Computed values

We ran r²SCAN on the fcc Cu Σ13 (431)[-111] symmetric tilt grain boundary containing Ta (1 solute atom per 0.98 nm²) (remark: not checked against measurements) and found that its free-surface segregation energy from a substitutional site in bulk Cu (negative if bound) (solute at its most stable site on either fracture surface) is -0.48 eV.